First-principles data

- ScIn2Se4 in R-3m, no. 166: r2SCAN+rVV10 bare intraband plasma frequency ħω_p 2.36 eV, energy of the lowest-lying plasmon 15.48 eV, α_s (opaque sample) 75 %, luminous transmittance T_lum for a 10 nm thin film 84 %, hyperbolic window width 0.00 eV, interband ε_2 averaged over 800–2500 nm 2.4
- EuZrF7 in P2_1, no. 4: r2SCAN local magnetic moment on Eu 5.86 Bohr magnetons
- Cs5CaNi4F15 in P6_3/mmc, no. 194: HSE06 calculated electronic band gap 6.33 eV
- C16H12CoN2O6 in P2_1/c, no. 14: r2SCAN+rVV10 mean N Bader volume 21.6 Å³, mean H Bader volume 4.7 Å³, mean Co Bader volume 9.1 Å³, mean C Bader volume 9.6 Å³, mean O Bader volume 15.0 Å³
- Sr2Cu2CoAlO7 in Ima2, no. 46: r2SCAN+U net magnetic moment μ 0.00 Bohr magnetons per atom
- La2Ti3O9 in P63/m: r2SCAN O 2p electron count per atom (filled states) 4.8, O 2p-band center vs. VBM (occupied states) -1.78 eV
- DyCu4Al8 in I4/mmm, no. 139: r2SCAN stiffness matrix element C11 210 GPa, stiffness matrix element C12 72.4 GPa, stiffness matrix element C13 62.5 GPa, stiffness matrix element C33 217 GPa, stiffness matrix element C44 69.0 GPa, stiffness matrix element C66 83.1 GPa
- KBaVF6 in P3m1, no. 156: HSE06 calculated minimum vertical gap between the valence and conduction bands 3.68 eV
- C18H28F6O6Zn in P-1, no. 2: HSE06 calculated minimum vertical gap between the valence and conduction bands 4.37 eV, calculated band gap with SOC 4.37 eV
- V2MnB2 in Immm: r2SCAN hyperbolic window width 0.00 eV, interband ε_2 averaged over 800–2500 nm 49
- Mn2PtAu4 in C2/m, no. 12: r2SCAN local magnetic moment on Mn 4.21 Bohr magnetons, local magnetic moment on Pt 0.16 Bohr magnetons
- PdSi64 in P-43m: r2SCAN shifted to the HSE06 gap long-wavelength refractive index 3.40, high-frequency dielectric constant 11.6, 589 nm refractive index 3.88, photon energy at which the direct absorption coefficient reaches 1 μm⁻¹ 1.92 eV, calculated absorption onset relative to the band gap 0.80 eV, photon energy at which the direct absorption coefficient reaches 10 μm⁻¹ 3.00 eV
- Y5Ni6In11 in Cmmm, no. 65: r2SCAN ħω_p 2.41 eV, root-mean-square Fermi velocity 3.24 ×10⁵ m/s, figure of merit ρ_0λ 30.3 ×10⁻¹⁶ Ω m², smallest intraband plasma frequency 1.52 eV, max. plasma freq. 3.29 eV, ρ_0λ along the best axis 17.9 ×10⁻¹⁶ Ω m²
- Fr2NaCeBr6 in Fm-3m: r2SCAN+U energy above the convex hull 0.0 meV atom⁻¹, calculated density 4.64 g cm⁻³
- KAgMgCl6 in C2, no. 5: r2SCAN+rVV10 principal EFG component V_zz at the K site -0.95 ×10²¹ V/m², (V_xx − V_yy)/V_zz at the K site 0.81, modulus of the potassium nuclear quadrupole coupling e²Qq/h 1.39 MHz, highest K NQR frequency 0.768 MHz, principal EFG component V_zz at the Ag site -16.3 ×10²¹ V/m², (V_xx − V_yy)/V_zz at the Ag site 0.00
- EuOsO4 in P-1, no. 2: r2SCAN density of states at the Fermi energy 0.46 per eV per atom